* monoclinic Ti5Ni5Ge6 (Pm, No. 6), neutral Ti on the Ni site (site 4 of 4), calculated in a cell of 32 atoms: hybrid DFT (HSE06) density of electronic states g(E) within roughly 0.4 eV on either side of the Fermi level 0.470 states/eV per atom